Calculated properties

(311)-oriented HgGa2O4 surface in Fd-3m, No. 227 by DFT-r2SCAN (remark: may be polar) → γ_surf 1.10 J m⁻²
(010)-oriented CsPd2Rh2O8 surface in P2_1/m, No. 11 by DFT-r2SCAN → γ_surf 0.20 J m⁻²
(201)-oriented NaCuSnTeSe surface in Pnma, No. 62 by DFT-r2SCAN → γ_surf 0.22 J m⁻²
(11-2)-oriented Cu6Au3Si surface in C2/m, No. 12 by DFT-r2SCAN → γ_surf 1.22 J m⁻²